{"compound": "cubic Ni", "space_group": "Fm-3m", "system": "Br at a vacancy trap site, ferromagnetic, Br with 12 Ni neighbors, vacancy formation included, Br referenced to gas-phase Br2", "method": "r²SCAN on rescaled RPBE geometries", "remark": "not checked against measurements; this functional tends to overestimate metals' moments", "solution energy without ZPE correction [eV]": 2.79, "dissolution energy with RPBE zero-point correction [eV]": 2.79}
{"compound": "tetragonal Ti2CN", "space_group": "I41/amd", "system": "Mn_Ti defect, ordered alloy", "method": "r²SCAN", "remark": "not checked against measurements", "heat of solution of manganese (references: bulk Mn and bulk Ti) [eV]": 3.11}
{"compound": "tetragonal Ta4N5", "space_group": "I4/m", "system": "Rh_Ta defect", "method": "r²SCAN", "remark": "not checked against measurements", "heat of solution of rhodium (references: bulk Rh and bulk Ta) [eV]": 4.31}
{"compound": "excess Au atom in non-crystalline SiO2", "system": "charge q = +2, E_F − E_VBM = E_g/2, mean of the per-cell minimum-energy sites", "method": "HSE06 on r²SCAN geometries", "remark": "not checked against measurements; a learned potential made the glass", "insertion energy relative to an isolated Au atom [eV]": 3.57}
{"compound": "orthorhombic Ni2Si", "space_group": "Pnma", "system": "vanadium at the silicon position, chemical potentials bounded by the elemental phases or spontaneous vacancy formation, competing compounds not considered", "method": "RPBE on r²SCAN geometries", "remark": "not checked against measurements", "defect formation energy of dissolved V, Ni-rich chemical potentials, bulk V reference [eV]": -0.09, "defect formation energy of dissolved V, Si-rich chemical potentials, bulk V reference [eV]": 1.45}
{"compound": "hexagonal NbSi2", "space_group": "P6222", "system": "vanadium at the silicon position", "method": "RPBE on r²SCAN geometries", "remark": "not checked against measurements", "heat of solution of vanadium (references: bulk V and bulk Si) [eV]": 1.47}
{"compound": "NbB2", "space_group": "P6/mmm", "system": "interstitial F, most stable site, F next to 1 B, F taken from F2 gas", "method": "r²SCAN", "remark": "not checked against measurements; the real crystal is probably full of vacancies, unlike this ideal one", "solution energy without ZPE correction [eV]": 3.29, "E_sol (with ZPE) [eV]": 3.35}
{"compound": "tetragonal TiTaN2", "space_group": "I41/amd", "system": "Mn_i defect, ordered alloy", "method": "r²SCAN", "remark": "not checked against measurements", "solution energy of Mn relative to bulk Mn [eV]": 5.81}